{"formula": "tetragonal rutile SnO2", "case": "oxygen vacancies, charge +2", "xc": "DFT-HSE06", "remark": "a lower structure may have been missed; this charge state may not be the stable one", "radial distance r from the vacancy site to each of the 3 nearest Sn atoms [Å]": 2.29, "shortest vacancy–O distance [Å]": 2.48}